compound & system & method & remark & H···A distance as acceptor A in O–H···A [angstrom] & vertical distance above the highest heavy atom of the adsorbate-free surface [angstrom] \\
\hline
α-cristobalite SiO$_2$(101) slab with single (Q3) silanols at a coverage of 4.9 nm⁻² & N atom (in C8H24N4O3Ta; bonded to 2 C and Ta; accepting an H bond from O; N-C 1.43 to 1.47 Å, N-Ta 2.17 Å; one of 3 alike) of the adsorbed product of the step O-Ta(NMe2)4* + O3 → O-Ta(NMe2)3(NMeCH2-OOOH)* (earlier: Ta(NMe2)5 binds at O-H and loses NMe2 as HNMe2), adsorption density 0.61 nm⁻² & r2SCAN+rVV10 & the product may have lower forms & 1.80 & 1.6 \\